Relaxed structures from a DFT study of Ni on Zr's site in ZrO2 (P21/c)

They can include metastable forms and reference structures, such as a clean host or a free molecule. Learned potentials proposed many of the starting structures, and made any amorphous part.

A periodic cell (NiO96Zr47, charge -3, net moment 1 μB), relaxed in HSE06:
144
Lattice="-4.2917 -10.4497 -5.2508 4.2917 -10.4497 5.2508 -11.1685 5.2249 5.2802" pbc="T T T"
Zr -3.401 -10.233 -3.744
O -4.972 -9.12 -2.711
O -4.516 -11.773 -2.481
O -4.499 -6.593 -2.502
O -2.623 -14.757 -1.832
O -7.791 -9.561 -1.797
O -2.618 -9.552 -1.837
O -2.654 -4.402 -1.815
Zr -6.07 -10.677 -1.509
Zr -6.051 -5.444 -1.528
Zr -3.827 -13.273 -1.105
Zr -8.972 -8.056 -1.079
Zr -3.811 -8.071 -1.093
O -2.099 -17.385 -0.783
O -7.267 -12.171 -0.771
O -2.123 -12.144 -0.785
O -12.379 -6.954 -0.787
O -7.245 -6.952 -0.793
O -2.096 -6.971 -0.791
O -5.383 -14.393 -0.126
O -0.244 -14.387 -0.129
O -10.528 -9.185 -0.101
O -5.389 -9.183 -0.1
O -0.217 -9.176 -0.123
O -10.51 -3.962 -0.107
O -5.403 -3.967 -0.108
O -0.229 -3.972 -0.127
O -0.167 -19.51 -0.026
O -4.941 -11.717 0.143
O -4.918 -6.5 0.119
O -10.066 -6.495 0.151
O -3.057 -13.946 0.795
O -8.206 -8.716 0.825
O -3.059 -8.743 0.804
O -13.295 -3.556 0.804
O -8.208 -3.486 0.829
O -3.069 -3.532 0.826
Zr -1.353 -2.35 1.044
Zr -1.317 -18.078 1.102
Zr -6.516 -12.854 1.113
Zr -1.327 -12.829 1.099
Zr -11.664 -7.609 1.118
Zr -6.487 -7.615 1.107
Zr -1.32 -7.638 1.111
Zr -11.649 -2.399 1.12
Zr -6.485 -2.384 1.115
Zr -4.236 -15.446 1.532
Zr 0.916 -15.448 1.516
Zr -4.252 -10.234 1.547
Zr -9.399 -5.002 1.548
Zr -4.245 -5.011 1.53
Zr 0.911 -4.978 1.513
Zr -4.251 0.232 1.544
Zr 1.035 -10.255 1.609
Zr -9.41 -10.223 1.559
O -2.524 -16.537 1.834
O -2.549 -11.355 1.847
O -7.687 -11.339 1.848
O -7.667 -6.089 1.812
O -2.528 -6.132 1.835
O -7.688 -0.878 1.838
O -12.827 -6.121 1.872
O -2.589 -0.919 1.882
O -5.792 -14.322 2.514
O -0.662 -14.343 2.49
O -10.958 -9.073 2.53
O -5.817 -9.106 2.518
O -0.72 -9.099 2.517
O -10.956 -3.881 2.529
O -5.806 -3.884 2.511
O -0.656 -3.872 2.499
O -5.819 1.354 2.523
O -5.349 -6.581 2.732
O -5.329 -17.019 2.772
O -5.365 -11.791 2.775
O -0.216 -11.808 2.751
O -10.506 -11.717 2.798
O -0.195 -6.567 2.751
O -10.494 -6.548 2.778
O -10.505 -1.352 2.781
O -5.378 -1.344 2.771
O -8.599 -14.791 3.448
O -3.479 -14.778 3.444
O -8.64 -9.57 3.444
O -3.493 -9.57 3.438
O -3.486 -4.347 3.433
O -8.649 0.908 3.432
O 1.578 -9.582 3.481
O -8.64 -4.347 3.457
Zr -6.917 -15.9 3.735
Zr -1.751 -10.66 3.725
Zr -6.915 -5.457 3.735
Zr -1.76 -5.448 3.723
Zr -6.948 -0.209 3.742
Zr -12.079 -10.661 3.767
Zr -6.932 -10.678 3.756
Zr -12.064 -5.441 3.767
Zr -12.072 -0.228 3.759
Zr 0.486 -8.086 4.149
Zr -9.889 2.47 4.14
Zr -9.849 -13.318 4.158
Zr -4.669 -13.276 4.172
Zr 0.505 -13.288 4.165
Zr -4.681 -8.057 4.165
Zr -9.819 -8.046 4.183
Zr -4.682 -2.852 4.177
Zr -9.828 -2.838 4.192
O 2.184 -12.312 4.443
O -8.068 -7.01 4.389
O -2.953 -6.957 4.45
O -8.114 -12.173 4.477
O -2.96 -12.166 4.472
Ni 3.089 -10.58 4.458
O -8.115 -1.713 4.463
O -6.223 -9.197 5.145
O -1.099 -9.182 5.148
O -6.253 -3.958 5.121
O -5.775 -6.478 5.316
O -10.937 -11.681 5.406
O -5.785 -11.723 5.402
O -0.637 -11.714 5.389
O -10.954 -6.502 5.395
O -0.65 -6.466 5.39
O -10.938 -1.271 5.407
O -5.783 -1.265 5.403
O -10.826 3.886 5.467
O -3.904 -3.517 6.046
O -9.065 -8.755 6.062
O -3.914 -8.717 6.06
O 1.208 -8.689 6.105
O -9.065 -3.458 6.095
O -9.044 1.704 6.064
Zr -7.328 -7.581 6.392
Zr -2.201 -7.597 6.363
Zr -7.334 -2.376 6.395
Zr -5.117 -10.211 6.81
Zr -5.164 -5.029 6.837
O -8.542 -6.145 6.891
O -8.551 -11.369 7.109
O -3.335 -6.078 7.074
O -8.544 -0.875 7.119
O -6.522 -3.732 7.706
O -6.724 -9.148 7.784
O -6.004 -6.691 7.854

A periodic cell (NiO96Zr47, charge +1, net moment 1 μB), relaxed in HSE06:
144
Lattice="-4.2917 -10.4497 -5.2508 4.2917 -10.4497 5.2508 -11.1685 5.2249 5.2802" pbc="T T T"
Zr -3.395 -10.296 -3.762
O -4.939 -9.112 -2.795
O -4.491 -6.557 -2.491
O -4.517 -11.787 -2.415
O -2.577 -4.22 -1.87
O -2.601 -14.785 -1.828
O -2.619 -9.56 -1.842
O -7.763 -9.543 -1.847
Zr -6.067 -10.664 -1.501
Zr -6.072 -5.471 -1.51
Zr -3.801 -13.297 -1.066
Zr -8.968 -8.064 -1.085
Zr -3.799 -8.072 -1.117
O -2.105 -17.395 -0.784
O -2.096 -12.172 -0.774
O -7.266 -12.146 -0.769
O -7.263 -6.941 -0.765
O -2.117 -6.905 -0.784
O -12.423 -6.917 -0.746
O -5.373 -14.42 -0.104
O -0.205 -14.426 -0.12
O -10.519 -9.175 -0.109
O -5.365 -9.176 -0.131
O -0.247 -9.168 -0.133
O -10.543 -3.958 -0.107
O -0.25 -3.967 -0.117
O -5.367 -3.945 -0.139
O -10.078 -6.499 0.141
O -4.932 -6.478 0.145
O -4.935 -11.725 0.169
O -3.007 -3.448 0.691
O -3.036 -13.974 0.809
O -8.185 -8.758 0.797
O -3.039 -8.73 0.79
O -13.405 -3.525 0.807
O -8.194 -3.52 0.797
Zr -1.358 -18.078 1.105
Zr -6.496 -12.843 1.125
Zr -1.339 -12.834 1.101
Zr -11.636 -7.629 1.126
Zr -6.485 -7.608 1.124
Zr -1.341 -7.602 1.099
Zr -11.676 -2.389 1.112
Zr -6.503 -2.379 1.118
Zr -1.258 -2.394 1.184
Zr -4.25 -15.46 1.542
Zr 0.905 -15.455 1.518
Zr -9.388 -10.237 1.54
Zr -4.244 -10.223 1.536
Zr 0.879 -10.201 1.498
Zr -9.402 -5.004 1.542
Zr -4.215 -4.966 1.516
Zr 0.924 -5.011 1.525
Zr -4.24 0.214 1.532
O -2.524 -11.341 1.844
O -2.529 -6.099 1.833
O -2.517 -0.904 1.805
O -2.541 -16.607 1.855
O -7.697 -11.368 1.872
O -12.818 -6.134 1.878
O -7.698 -6.139 1.869
O -7.699 -0.9 1.852
O -5.812 -14.337 2.516
O -0.661 -14.335 2.513
O -10.954 -9.135 2.526
O -5.803 -9.103 2.517
O -0.607 -9.107 2.514
O -10.968 -3.879 2.518
O -5.796 -3.874 2.498
O -0.631 -3.874 2.525
O -5.807 1.344 2.51
O -0.191 -11.794 2.747
O -5.374 -17.014 2.761
O -10.522 -11.861 2.754
O -5.36 -11.793 2.782
O -10.499 -6.579 2.779
O -0.214 -6.568 2.759
O -5.354 -6.549 2.782
O -10.536 -1.321 2.773
O -5.36 -1.333 2.75
O -8.639 -14.75 3.388
O -3.479 -14.782 3.423
O 1.747 -9.553 3.376
O -8.626 -9.547 3.44
O -3.463 -9.535 3.417
O -8.626 -4.309 3.417
O -3.444 -4.277 3.378
O -8.631 0.921 3.427
Zr -6.93 -15.901 3.746
Zr -12.062 -10.691 3.746
Zr -1.775 -10.668 3.736
Zr -1.77 -5.452 3.739
Zr -12.082 -5.448 3.744
Zr -6.93 -5.442 3.745
Zr -6.936 -0.197 3.737
Zr -6.935 -10.693 3.763
Zr -12.078 -0.21 3.761
Zr 0.404 -13.303 4.118
Zr -9.874 -13.351 4.179
Zr -4.68 -13.289 4.168
Zr -9.82 -8.061 4.175
Zr -4.681 -8.062 4.166
Zr 0.498 -8.057 4.166
Zr -9.846 -2.828 4.153
Zr -4.677 -2.824 4.157
Zr -9.859 2.438 4.227
O 2.38 -11.836 4.329
O -8.148 -12.172 4.498
O -2.96 -12.16 4.475
O -8.133 -6.904 4.529
O -2.978 -6.916 4.48
O -8.14 -1.696 4.477
O -11.386 -14.634 5.001
O -1.085 -9.188 5.131
O -6.238 -3.956 5.141
O -6.253 -9.174 5.16
O -10.956 -11.768 5.404
O -5.805 -11.725 5.405
O -0.607 -11.729 5.364
O -10.932 -6.488 5.411
O -5.788 -6.516 5.443
O -0.625 -6.515 5.383
O -10.945 -1.271 5.403
O -5.8 -1.266 5.381
O -10.795 3.726 5.638
O -3.898 -8.752 6.035
O 1.241 -8.743 6.03
O -9.084 -3.511 6.026
O -3.909 -3.533 6.034
O -9.012 1.645 6.049
O -9.063 -8.706 6.08
Zr -7.387 -2.38 6.335
Zr -7.348 -7.619 6.398
Zr -2.202 -7.625 6.362
Zr -5.107 -10.213 6.809
Zr -5.107 -5.012 6.794
O -8.569 -11.336 7.12
O -3.438 -6.16 7.122
O -8.496 -6.023 7.137
O -8.564 -0.924 7.125
O -6.651 -9.046 7.791
O -6.814 -3.948 7.759
O -6.347 -6.432 8.153
Ni -7.814 -5.246 8.656

A periodic cell (NiO96Zr47, charge +2, net moment 2 μB), relaxed in HSE06:
144
Lattice="-4.2917 -10.4497 -5.2508 4.2917 -10.4497 5.2508 -11.1685 5.2249 5.2802" pbc="T T T"
Zr -3.354 -10.199 -3.688
O -4.936 -9.087 -2.778
O -4.5 -11.802 -2.458
O -4.497 -6.539 -2.479
O -2.576 -4.205 -1.868
O -2.612 -14.791 -1.829
O -7.757 -9.554 -1.849
O -2.608 -9.531 -1.818
Zr -6.058 -10.666 -1.508
Zr -6.085 -5.465 -1.502
Zr -3.796 -13.294 -1.065
Zr -8.969 -8.069 -1.087
Zr -3.813 -8.041 -1.086
O -2.097 -17.402 -0.788
O -7.253 -12.155 -0.786
O -2.092 -12.167 -0.778
O -12.4 -6.937 -0.765
O -7.265 -6.947 -0.768
O -2.122 -6.888 -0.773
O -5.371 -14.42 -0.106
O -0.207 -14.433 -0.12
O -10.537 -9.177 -0.105
O -5.368 -9.182 -0.126
O -0.241 -9.163 -0.126
O -10.544 -3.953 -0.106
O -5.366 -3.955 -0.132
O -0.253 -3.923 -0.136
O -4.926 -11.724 0.15
O -10.076 -6.496 0.144
O -4.939 -6.489 0.155
O -3.018 -3.455 0.712
O -3.036 -13.969 0.807
O -8.196 -8.758 0.794
O -3.041 -8.72 0.802
O -13.406 -3.48 0.825
O -8.192 -3.521 0.795
Zr -1.38 -18.049 1.122
Zr -6.493 -12.84 1.117
Zr -1.34 -12.832 1.101
Zr -11.629 -7.614 1.128
Zr -6.499 -7.617 1.13
Zr -1.337 -7.602 1.102
Zr -11.656 -2.376 1.116
Zr -6.499 -2.387 1.116
Zr -1.321 -2.447 1.202
Zr -4.261 -15.453 1.537
Zr 0.903 -15.458 1.522
Zr -9.395 -10.237 1.539
Zr -4.243 -10.223 1.535
Zr 0.893 -10.204 1.509
Zr -9.399 -4.999 1.542
Zr -4.233 -4.994 1.539
Zr 0.913 -5.014 1.529
Zr -4.243 0.214 1.526
O -2.516 -11.335 1.841
O -2.531 -6.105 1.843
O -7.686 -0.907 1.849
O -2.51 -0.912 1.784
O -2.546 -16.595 1.855
O -7.697 -11.364 1.86
O -12.833 -6.116 1.881
O -7.699 -6.14 1.874
O -5.815 -14.336 2.513
O -0.667 -14.331 2.518
O -10.966 -9.127 2.522
O -5.805 -9.104 2.516
O -0.596 -9.11 2.521
O -10.969 -3.875 2.52
O -5.8 -3.88 2.506
O -0.652 -3.886 2.523
O -5.803 1.337 2.514
O -5.346 -1.341 2.748
O -5.371 -17.016 2.759
O -10.526 -11.865 2.756
O -5.358 -11.793 2.769
O -0.181 -11.797 2.752
O -10.51 -6.575 2.776
O -0.206 -6.569 2.755
O -5.355 -6.549 2.788
O -10.53 -1.322 2.768
O -8.634 -14.75 3.397
O -3.484 -14.782 3.421
O 1.765 -9.561 3.386
O -8.633 -9.548 3.434
O -3.467 -9.541 3.423
O -8.631 -4.312 3.424
O -3.447 -4.289 3.387
O -8.617 0.892 3.43
Zr -6.921 -15.898 3.743
Zr -12.065 -10.686 3.744
Zr -6.936 -10.689 3.748
Zr -1.775 -10.668 3.737
Zr -1.77 -5.464 3.747
Zr -6.907 -0.22 3.737
Zr -12.065 -5.444 3.761
Zr -6.935 -5.442 3.754
Zr -12.081 -0.204 3.757
Zr 0.386 -13.307 4.115
Zr -9.86 -13.344 4.178
Zr -4.679 -13.287 4.163
Zr -9.823 -8.064 4.175
Zr -4.681 -8.066 4.169
Zr 0.504 -8.065 4.166
Zr -9.841 -2.825 4.154
Zr -4.672 -2.833 4.16
Zr -9.796 2.38 4.153
O 2.466 -11.852 4.374
O -8.144 -12.173 4.491
O -2.954 -12.167 4.471
O -8.136 -6.909 4.53
O -2.978 -6.924 4.487
O -8.13 -1.705 4.473
O -11.342 -14.736 5.002
O -6.252 -9.18 5.149
O -1.08 -9.192 5.136
O -6.238 -3.956 5.15
O -10.96 -11.782 5.411
O -5.796 -11.724 5.395
O -0.602 -11.736 5.363
O -10.929 -6.486 5.412
O -0.621 -6.518 5.381
O -10.946 -1.251 5.398
O -5.792 -1.269 5.378
O -5.794 -6.517 5.456
O -10.726 3.775 5.623
O -3.9 -8.754 6.045
O 1.247 -8.744 6.033
O -9.082 -3.504 6.036
O -3.906 -3.532 6.038
O -9.065 -8.713 6.075
O -9.089 1.737 6.065
Zr -7.385 -2.383 6.334
Zr -7.354 -7.63 6.391
Zr -2.199 -7.627 6.364
Zr -5.098 -10.234 6.785
Zr -5.098 -5.01 6.797
O -8.565 -11.327 7.124
O -3.435 -6.16 7.122
O -8.554 -0.889 7.1
O -8.488 -6.038 7.156
O -6.631 -9.064 7.769
O -6.809 -3.953 7.768
O -6.334 -6.451 8.192
Ni -7.791 -5.256 8.666

A periodic cell (NiO96Zr47, charge +1, net moment 1 μB), relaxed in HSE06:
144
Lattice="-4.2917 -10.4497 -5.2508 4.2917 -10.4497 5.2508 -11.1685 5.2249 5.2802" pbc="T T T"
Zr -3.399 -10.267 -3.763
O -4.941 -9.114 -2.799
O -4.493 -6.563 -2.494
O -4.512 -11.789 -2.432
O -2.621 -9.552 -1.852
O -2.595 -4.253 -1.864
O -2.604 -14.781 -1.835
O -7.76 -9.535 -1.842
Zr -6.068 -10.671 -1.495
Zr -6.079 -5.481 -1.516
Zr -3.801 -13.296 -1.071
Zr -8.973 -8.065 -1.084
Zr -3.802 -8.07 -1.112
O -2.103 -17.391 -0.785
O -2.096 -12.167 -0.773
O -7.268 -12.142 -0.751
O -12.439 -6.914 -0.751
O -7.268 -6.94 -0.762
O -2.116 -6.913 -0.781
O -5.37 -14.42 -0.106
O -0.205 -14.423 -0.122
O -10.529 -9.174 -0.109
O -5.363 -9.176 -0.127
O -0.243 -9.174 -0.133
O -10.54 -3.957 -0.109
O -5.369 -3.957 -0.144
O -0.244 -3.989 -0.115
O -10.087 -6.499 0.141
O -4.932 -6.486 0.143
O -4.928 -11.726 0.167
O -3.016 -3.452 0.686
O -3.031 -13.976 0.803
O -8.188 -8.758 0.797
O -3.033 -8.74 0.789
O -13.4 -3.517 0.807
O -8.191 -3.524 0.795
Zr -1.355 -18.074 1.099
Zr -6.497 -12.841 1.128
Zr -1.334 -12.837 1.099
Zr -11.649 -7.625 1.121
Zr -6.487 -7.614 1.123
Zr -1.335 -7.611 1.101
Zr -11.668 -2.388 1.111
Zr -6.503 -2.378 1.121
Zr -1.302 -2.398 1.195
Zr -4.251 -15.459 1.538
Zr 0.911 -15.459 1.515
Zr -9.392 -10.233 1.544
Zr -4.236 -10.226 1.54
Zr 0.901 -10.205 1.506
Zr -9.403 -5.005 1.54
Zr -4.222 -4.984 1.523
Zr 0.916 -5.011 1.52
Zr -4.235 0.211 1.539
O -2.528 -6.106 1.833
O -7.699 -0.899 1.848
O -2.543 -16.611 1.852
O -7.696 -11.364 1.877
O -2.508 -11.344 1.85
O -12.85 -6.14 1.871
O -7.701 -6.146 1.872
O -2.549 -0.933 1.868
O -5.808 -14.337 2.516
O -0.667 -14.341 2.511
O -10.958 -9.125 2.524
O -5.796 -9.104 2.518
O -0.595 -9.117 2.516
O -10.97 -3.88 2.515
O -5.794 -3.878 2.492
O -0.639 -3.878 2.524
O -5.806 1.341 2.51
O -5.372 -17.016 2.761
O -10.518 -11.837 2.756
O -5.355 -11.792 2.781
O -0.16 -11.804 2.766
O -10.515 -6.572 2.777
O -0.212 -6.574 2.758
O -5.351 -6.549 2.776
O -10.534 -1.321 2.772
O -5.366 -1.335 2.756
O -3.476 -14.783 3.419
O -8.625 -14.74 3.385
O -8.625 -9.537 3.442
O -3.456 -9.54 3.42
O 1.769 -9.55 3.377
O -8.625 -4.31 3.413
O -3.44 -4.277 3.374
O -8.635 0.921 3.426
Zr -6.934 -15.903 3.742
Zr -12.064 -10.683 3.743
Zr -1.764 -10.673 3.742
Zr -1.764 -5.457 3.739
Zr -12.086 -5.446 3.744
Zr -6.93 -5.442 3.743
Zr -6.936 -0.201 3.738
Zr -6.932 -10.687 3.762
Zr -12.081 -0.217 3.765
Zr 0.392 -13.335 4.119
Zr -9.861 -13.337 4.165
Zr -4.677 -13.291 4.166
Zr -9.821 -8.055 4.177
Zr -4.677 -8.064 4.168
Zr 0.511 -8.07 4.164
Zr -9.844 -2.831 4.153
Zr -4.672 -2.826 4.157
Zr -9.87 2.423 4.203
O 2.616 -11.793 4.403
O -8.141 -12.165 4.498
O -2.954 -12.165 4.474
O -8.14 -6.893 4.537
O -2.976 -6.918 4.479
O -8.138 -1.697 4.471
O -11.36 -14.616 4.995
O -1.078 -9.192 5.132
O -6.232 -3.955 5.13
O -6.251 -9.173 5.16
O -10.953 -11.762 5.402
O -5.798 -11.724 5.404
O -0.602 -11.739 5.371
O -10.93 -6.489 5.416
O -5.788 -6.514 5.431
O -0.622 -6.517 5.382
O -10.943 -1.285 5.404
O -5.798 -1.263 5.382
O -10.873 3.743 5.583
O -3.897 -8.751 6.037
O 1.253 -8.755 6.028
O -9.074 -3.514 6.023
O -3.904 -3.529 6.032
O -9.04 1.671 6.048
O -9.064 -8.702 6.086
Zr -7.38 -2.375 6.335
Zr -7.349 -7.607 6.404
Zr -2.197 -7.624 6.362
Zr -5.108 -10.214 6.804
Zr -5.107 -5.01 6.79
O -8.564 -11.337 7.116
O -3.428 -6.156 7.116
O -8.561 -0.914 7.117
O -8.483 -6.025 7.163
O -6.785 -3.917 7.741
O -6.655 -9.044 7.788
O -6.297 -6.414 8.13
Ni -7.773 -5.233 8.667

A periodic cell (NiO96Zr47, charge +2, net moment 2 μB), relaxed in HSE06:
144
Lattice="-4.2917 -10.4497 -5.2508 4.2917 -10.4497 5.2508 -11.1685 5.2249 5.2802" pbc="T T T"
Zr -3.402 -10.28 -3.744
O -4.942 -9.108 -2.787
O -4.484 -6.553 -2.493
O -4.524 -11.787 -2.412
O -2.589 -14.757 -1.856
O -2.567 -4.205 -1.877
O -7.771 -9.55 -1.848
O -2.615 -9.553 -1.848
Zr -6.067 -10.662 -1.493
Zr -6.068 -5.473 -1.514
Zr -3.801 -13.293 -1.066
Zr -8.956 -8.061 -1.081
Zr -3.803 -8.069 -1.111
O -2.111 -17.377 -0.778
O -7.254 -12.16 -0.773
O -2.1 -12.159 -0.768
O -12.442 -6.931 -0.768
O -7.263 -6.937 -0.76
O -2.12 -6.9 -0.786
O -0.228 -19.846 -0.276
O -5.368 -14.423 -0.105
O -0.199 -14.42 -0.123
O -10.501 -9.203 -0.111
O -5.368 -9.175 -0.126
O -0.239 -9.162 -0.14
O -10.545 -3.965 -0.111
O -5.367 -3.946 -0.146
O -0.272 -3.947 -0.117
O -10.097 -6.51 0.136
O -4.931 -6.481 0.147
O -4.932 -11.722 0.173
O -3.017 -3.45 0.697
O -3.029 -13.98 0.8
O -8.182 -8.754 0.8
O -3.038 -8.734 0.792
O -13.412 -3.524 0.806
O -8.193 -3.531 0.785
Zr -1.352 -18.073 1.101
Zr -6.485 -12.848 1.123
Zr -1.34 -12.829 1.1
Zr -11.64 -7.637 1.115
Zr -6.484 -7.61 1.13
Zr -1.345 -7.603 1.097
Zr -11.694 -2.402 1.104
Zr -6.506 -2.393 1.104
Zr -1.285 -2.405 1.202
Zr -4.243 -15.463 1.536
Zr 0.906 -15.452 1.514
Zr -9.382 -10.232 1.545
Zr -4.245 -10.224 1.543
Zr 0.877 -10.195 1.491
Zr -9.406 -5.006 1.54
Zr -4.216 -4.976 1.511
Zr 0.917 -5.013 1.523
Zr -4.224 0.22 1.513
O -2.53 -6.11 1.84
O -2.517 -0.9 1.801
O -2.539 -16.612 1.857
O -7.697 -11.371 1.864
O -2.528 -11.341 1.853
O -12.831 -6.155 1.872
O -7.703 -6.14 1.875
O -7.691 -0.911 1.871
O -5.811 -14.349 2.515
O -0.656 -14.333 2.51
O -10.957 -9.126 2.518
O -5.805 -9.106 2.523
O -0.611 -9.105 2.511
O -10.968 -3.866 2.515
O -5.79 -3.886 2.495
O -0.637 -3.879 2.528
O -5.817 1.322 2.517
O -10.524 -11.853 2.744
O -0.19 -11.789 2.742
O -5.323 -1.361 2.744
O -5.375 -17.027 2.758
O -5.363 -11.802 2.778
O -10.501 -6.57 2.775
O -5.356 -6.56 2.792
O -0.21 -6.566 2.756
O -10.511 -1.293 2.771
O -8.647 -14.755 3.39
O -3.473 -14.784 3.414
O -8.627 -9.544 3.433
O -3.477 -9.541 3.447
O 1.745 -9.533 3.361
O -8.617 -4.283 3.408
O -3.437 -4.3 3.379
O -8.546 0.976 3.424
Zr -6.931 -15.899 3.735
Zr -12.065 -10.682 3.744
Zr -6.943 -10.7 3.745
Zr -1.776 -10.666 3.738
Zr -1.765 -5.466 3.744
Zr -12.082 -5.45 3.742
Zr -6.934 -5.44 3.744
Zr -6.793 -0.268 3.744
Zr -12.087 -0.204 3.762
Zr 0.401 -13.297 4.112
Zr -9.845 -2.82 4.148
Zr -9.883 -13.346 4.173
Zr -4.676 -13.303 4.157
Zr -9.82 -8.054 4.173
Zr -4.69 -8.057 4.175
Zr 0.498 -8.05 4.163
Zr -4.647 -2.863 4.161
O 2.366 -11.828 4.329
Zr -9.937 2.536 4.261
O -8.152 -12.178 4.492
O -2.965 -12.161 4.477
O -8.132 -6.9 4.536
O -2.981 -6.938 4.496
O -8.158 -1.609 4.484
O -1.084 -9.182 5.134
O -6.236 -3.959 5.141
O -6.249 -9.195 5.16
O -10.951 -11.763 5.399
O -5.807 -11.74 5.392
O -0.61 -11.727 5.358
O -10.931 -6.484 5.407
O -0.625 -6.516 5.381
O -10.95 -1.26 5.396
O -5.774 -1.29 5.371
O -5.789 -6.526 5.455
O -10.818 3.745 5.647
O 1.247 -8.742 6.023
O -9.073 -3.503 6.006
O -3.898 -3.546 6.034
O -9.01 1.61 5.976
O -3.915 -8.761 6.123
O -9.051 -8.711 6.075
Zr -7.391 -2.369 6.337
Zr -7.351 -7.62 6.403
Zr -2.195 -7.626 6.372
Zr -5.138 -10.276 6.748
Zr -5.107 -5.01 6.795
O -8.556 -11.331 7.12
O -3.435 -6.155 7.119
O -8.501 -6.019 7.137
O -8.575 -0.929 7.134
O -6.593 -9.041 7.805
O -6.822 -3.934 7.759
O -6.367 -6.406 8.164
Ni -7.828 -5.228 8.654

A periodic cell (NiO96Zr47, net moment 2 μB), relaxed in HSE06:
144
Lattice="-4.2917 -10.4497 -5.2508 4.2917 -10.4497 5.2508 -11.1685 5.2249 5.2802" pbc="T T T"
Zr -3.402 -10.279 -3.783
O -4.944 -9.121 -2.788
O -4.485 -6.57 -2.497
O -4.523 -11.796 -2.428
O -2.618 -9.552 -1.853
O -2.582 -4.24 -1.858
O -2.601 -14.772 -1.835
O -7.765 -9.55 -1.849
Zr -6.062 -10.667 -1.509
Zr -6.069 -5.477 -1.523
Zr -3.805 -13.294 -1.074
Zr -8.968 -8.067 -1.088
Zr -3.8 -8.074 -1.117
O -2.1 -17.391 -0.791
O -7.257 -12.152 -0.781
O -2.101 -12.162 -0.775
O -12.423 -6.919 -0.754
O -7.262 -6.945 -0.773
O -2.115 -6.91 -0.783
O -0.215 -19.783 -0.25
O -5.37 -14.416 -0.108
O -0.207 -14.412 -0.12
O -10.523 -9.176 -0.109
O -5.369 -9.181 -0.133
O -0.235 -9.167 -0.134
O -10.534 -3.957 -0.109
O -5.388 -3.961 -0.133
O -0.251 -3.968 -0.12
O -10.077 -6.5 0.141
O -4.931 -6.493 0.139
O -4.933 -11.723 0.164
O -3.035 -3.509 0.741
O -3.033 -13.973 0.803
O -8.186 -8.751 0.793
O -3.038 -8.74 0.784
O -13.383 -3.528 0.795
O -8.196 -3.516 0.799
Zr -1.335 -18.094 1.083
Zr -6.496 -12.841 1.121
Zr -1.335 -12.832 1.103
Zr -11.645 -7.62 1.123
Zr -6.489 -7.612 1.12
Zr -1.338 -7.609 1.1
Zr -11.674 -2.39 1.107
Zr -6.502 -2.384 1.118
Zr -1.282 -2.408 1.17
Zr -4.241 -15.464 1.537
Zr 0.911 -15.451 1.515
Zr -9.396 -10.228 1.548
Zr -4.245 -10.224 1.535
Zr 0.896 -10.2 1.515
Zr -9.404 -5.003 1.542
Zr -4.227 -4.99 1.525
Zr 0.929 -5.008 1.522
Zr -4.244 0.218 1.526
O -2.531 -16.605 1.842
O -2.534 -11.347 1.844
O -2.534 -6.127 1.847
O -7.697 -0.893 1.844
O -2.528 -0.91 1.796
O -7.693 -11.357 1.864
O -12.824 -6.129 1.872
O -7.696 -6.137 1.861
O -5.802 -14.334 2.512
O -0.659 -14.344 2.508
O -10.955 -9.102 2.528
O -5.803 -9.104 2.513
O -0.635 -9.113 2.505
O -10.965 -3.874 2.517
O -5.796 -3.877 2.494
O -0.636 -3.891 2.523
O -5.808 1.346 2.509
O -5.359 -17.016 2.761
O -10.506 -11.77 2.771
O -5.36 -11.792 2.78
O -0.209 -11.804 2.753
O -10.499 -6.561 2.781
O -5.36 -6.56 2.781
O -0.205 -6.577 2.756
O -10.528 -1.322 2.774
O -5.363 -1.334 2.751
O -8.604 -14.75 3.404
O -3.475 -14.786 3.422
O -8.617 -9.527 3.435
O -3.47 -9.54 3.419
O 1.718 -9.546 3.381
O -8.624 -4.31 3.415
O -3.454 -4.302 3.397
O -8.637 0.925 3.427
Zr -6.925 -15.902 3.741
Zr -1.774 -10.672 3.733
Zr -1.764 -5.459 3.738
Zr -12.083 -5.442 3.744
Zr -6.926 -5.442 3.745
Zr -6.942 -0.198 3.735
Zr -12.061 -10.676 3.752
Zr -6.932 -10.685 3.76
Zr -12.072 -0.216 3.761
Zr 0.406 -13.318 4.14
Zr -4.672 -2.83 4.149
Zr -9.868 -13.338 4.151
Zr -4.678 -13.289 4.165
Zr -4.682 -8.063 4.171
Zr 0.506 -8.072 4.154
Zr -9.817 -8.048 4.18
Zr -9.831 -2.829 4.16
Zr -9.874 2.457 4.211
O 2.236 -12.046 4.437
O -8.14 -12.16 4.491
O -2.96 -12.165 4.472
O -8.132 -6.897 4.53
O -2.976 -6.925 4.481
O -8.13 -1.697 4.464
O -1.082 -9.193 5.129
O -6.229 -3.955 5.109
O -6.247 -9.175 5.158
O -10.947 -11.747 5.402
O -5.798 -11.723 5.403
O -0.614 -11.735 5.371
O -10.937 -6.486 5.413
O -5.789 -6.505 5.435
O -0.629 -6.508 5.382
O -10.941 -1.271 5.403
O -5.788 -1.262 5.384
O -10.824 3.751 5.611
O -3.9 -8.747 6.041
O 1.242 -8.741 6.032
O -9.06 -3.514 6.034
O -3.9 -3.521 6.03
O -9.023 1.661 6.048
O -9.059 -8.713 6.078
Zr -7.348 -7.592 6.416
Zr -2.203 -7.615 6.363
Zr -7.35 -2.37 6.351
Zr -5.111 -10.211 6.808
Zr -5.115 -4.989 6.799
O -8.564 -11.34 7.121
O -3.419 -6.15 7.12
O -8.556 -0.915 7.124
O -8.539 -6.071 7.16
O -6.65 -3.817 7.699
O -6.663 -9.054 7.79
O -6.321 -6.444 8.118
Ni -7.832 -5.251 8.669
